We ran DFT-r2SCAN on tetragonal V₆ZnSn (I4₁/amd, #141) and found that its formation energy per atom is -0.10 eV/atom.

We ran DFT-r2SCAN on Cu3SiO3 (Pmc21) and found that its formation energy per atom is -1.43 eV/atom.